DFT results

| formula | space group | system | functional | remark | result |
|---|---|---|---|---|---|
| amorphous MoO$_{3}$ with an OH density of 4.1 nm⁻², as a model of native Mo oxide | - | butylphosphonic acid adsorbed, 1.46 nm² supercell, gas pressure 10 Pa | transition-state theory on rev-vdW-DF2//r²SCAN+rVV10 | not checked against measurements; one patch of a glass that a learned potential made | log10 of the equilibrium fractional coverage by the intact molecule, ignoring reactions (250 °C) -0.6 |
| Nb | No. 229 | free-standing wire, 1.52 nm across and running along [100],, 33 atoms/cell, 300 K, I ∥ wire axis | PBEsol on rescaled r²SCAN geometries | not checked against measurements; functionals differ widely on its moments; its moments gain little, and may vanish with more k-points; the k-mesh may miscount a channel | ballistic conductance (Fermi level shifted by -0.2 eV) 28.1 G₀; ballistic conductance (Fermi level shifted by -0.1 eV) 25.2 G₀; ballistic conductance (Fermi level shifted by +0.1 eV) 23.6 G₀; ballistic conductance (Fermi level shifted by +0.2 eV) 23.5 G₀ |
| GaN | No. 186 | I2-type BSF on (0001), short repeat cell | HSE06 on r²SCAN geometries | the same calculation in r2SCAN missed its lab check on alloys | fault energy 69.3 mJ/m² |
| diamond cubic Si | No. 227 | B$_\text{Si}$-Na$_\text{i}$, charge 0, C3v symmetry, atom: the defect's B, with 4 Si and 1 Na as neighbours | DFT-r2SCAN | - | single-atom (Einstein) wavenumber (stiffest axis, with all other atoms held) 640 cm-1; single-atom (Einstein) wavenumber (middle axis, with all other atoms held) 474 cm-1; single-atom (Einstein) wavenumber (softest axis, with all other atoms held) 468 cm-1 |
| amorphous In-Ga-Zn oxide (In:Ga:Zn = 4:2:3) | - | O atom (bonded to 4 In; 3.98 Å from the defect) at an O vacancy holding one H (charge -1; as H on metal; the missing O was bonded to 2 In and 1 Zn; nearest metals In at 1.7 Å, In at 2.1 Å, Zn at 2.1 Å, In at 3.4 Å and In at 3.5 Å) | LAK on r²SCAN geometries | such values missed their lab check; a learned potential made the glass; metals trap two of the electrons, and in HSE06 such forms are almost never as stable as charge +1; the sign means little, as η is near 1 | quadrupole coupling C_Q of ¹⁷O 3.09 MHz |
| the gas-phase dissociative electron attachment e⁻ + BCl2(OEt) → BCl2 + OEt⁻ | - | - | ωB97M-V//ωB97X-D3(BJ) | not checked against measurements | thermochemical threshold energy at 0 K 4.30 eV |
| interstitial H in amorphous In-Ga oxide (In:Ga = 1:2) | - | 180-atom sample no. 1, Fermi level at the conduction band minimum, against ½H2 | HISS | a learned potential made the glass; not checked against measurements; includes a lasting rearrangement of the glass | formation energy at the most stable site (charge -1, as a hydroxyl beside two trapped electrons) -0.60 eV |
| interstitial H near the interface of pseudomorphic Si0.5Ge0.5 on Si(001) | - | 1.4 Å into the Si from interface 1, bonded to 2 Si at charge +1, bonded to 1 Si at charge -1 | TASK | one site in one model; a metastable level in HSE06; the same calculation in HSE06 missed its lab check | transition level above valence band of Si0.5Ge0.5 (+1/0) 0.30 eV |
| bare Ru(0001) | - | reaction BuCCH → C6H9* + H* (by C-H scission; BuCCH = 1-hexyne), 1.01 nm² cell | r²SCAN+rVV10 | - | Bader charge of the reacting C atom at the transition state -0.52 e; Bader charge of the reacting H atom at the transition state -0.03 e |
| bare monoclinic HfO2(001) | - | ordered monolayer of the carboxylic acid C13H26O2 (R-COOH → RCOO* + H*, R = dodecyl, H* on a surface anion), 2.53 molecules per nm², 2 per cell | BEEF-vdW on rev-vdW-DF2 geometries | not checked against measurements; includes a rearrangement of the surface | reaction energy per molecule (from the uncoated surface and the gas, negative if favourable) -2.84 eV |
| In-Ga-Zn oxide (amorphous, 1:3:2 metal atomic ratio) | - | O atom (bonded to 1 In and 3 Zn; 3.43 Å from the defect) at an O vacancy (charge 0; the missing O was bonded to 2 In and 1 Ga; nearest metals In at 1.6 Å, Ga at 1.9 Å, In at 2.0 Å, Ga at 3.2 Å and Ga at 3.2 Å) | HSE06 on r²SCAN geometries | such values missed their lab check; a learned potential made the glass | quadrupole coupling C_Q of ¹⁷O -3.02 MHz |
| gas-phase reaction ScCp2(NEtMe) → ScCp2 + NEtMe | - | - | PBE0-D3(BJ) | - | Sc-N distance to the leaving ligand in the reactant 2.041 Å; total Wiberg-Mayer bond order to the leaving ligand 0.89; relaxed force constant of the bond that breaks 217 N/m; Bader charge on the leaving ligand in the reactant -0.63 e; electronic dissociation energy to unrelaxed fragments 348 kJ/mol |